SevenNet-l3i5 (machine-learned potential) predicts that the Pd-Ni-Co-Sn compound PdNiCo2Sn4 [P-3m1] has an enthalpy of formation of -0.18 eV atom⁻¹.

MACE-MPA-0 (machine-learned potential) predicts that the silver mercury titanium oxide Ag2HgTiO4 [P-3m1] has an enthalpy of formation of -1.07 eV atom⁻¹.

PBEsol predicts that the lutetium gallium aluminum oxide Lu2GaAlO6 [R3] has an enthalpy of formation of -3.00 eV atom⁻¹.

PBE gives the lanthanum lutetium scandium oxide LaLu2ScO6 [P3m1] an enthalpy of formation of -3.46 eV atom⁻¹.